Computed values

a free-standing (001) slab of polar orthorhombic (Pca21) ZrO2 with 6 cation layers (polarization along c, 1×2 cell, OH⁻-capped positive face and H⁺-capped negative face with 2 of each per cell, 1 Al replacing Zr and 1 F replacing O per 53 Å² cell, dopants at the film center) was studied in PBEsol on r2SCAN+rVV10 geometries (remark: not checked against measurements; includes a rearrangement of a face), where its incorporation energy per Al (corundum-type α-Al2O3 and HF → monoclinic ZrO2 and H2O) equals -0.248 eV per Al.